Within HSE06 ΔSCF on r2SCAN geometries, a Ga atom (neighbours O at 1.81, 1.82 and 1.90 Å; H at 1.62 Å; nearest metal Ga at 3.15 Å; 1.62 Å from the defect) at an O vacancy holding one H (charge +1; as H on metal; the missing O was bonded to 2 In and 1 Ga; nearest metals Ga at 1.7 Å, In at 2.1 Å, In at 2.3 Å, Ga at 3.4 Å and Ga at 3.5 Å) in indium gallium oxide (amorphous, 1 In per 2 Ga) (remark: not checked against measurements; a learned potential made the glass; without the cell's charged background, about 0.2 eV higher per unit of positive charge) is found to have a Ga 2p binding energy relative to the average for gallium in the defect-free film of 0.29 eV.